Computed values

r²SCAN+rVV10 predicts that the reaction O-H* + HfCl4 → O-HfCl3* + HCl at a full inhibitor layer of bis(dimethylamino)dimethylsilane (bound by SiMe2(NMe2)2 + H* → SiC4H12N* + C2H7N; 2.1 per nm²) on amorphous SiO2 surface with an OH density of 4.1 nm⁻² (1.45 nm² supercell) (remark: one patch of a glass that a learned potential made; the slab has a lower form) has a reacting H–Cl bond distance at the saddle point of 1.40 Å, a reacting Hf–O bond distance at the saddle point of 2.06 Å, a reacting O–H bond distance at the saddle point of 1.47 Å and a reacting Hf–Cl bond distance at the saddle point of 2.73 Å.